{"compound": "monoclinic hafnium oxide", "space_group": "P2_1/c, no. 14", "system": "H–W complex (H(i)–W(Hf)), defect charge 0, C1 point symmetry", "method": "r2SCAN", "H-W bond distance at the defect site [Å]": 1.651, "total spin magnetic moment [μB]": 1}